r²SCAN+rVV10 run on Si(111), with one Cl on each top Si atom, after replacing 7.8 Cl per nm² by F, removal of one surface atom as SiF(g), 1.15 nm² cell (remark: not checked against measurements; an upper bound) finished: lowest-energy removal cost among the sites examined, any ligands taken off the surface = 6.09 eV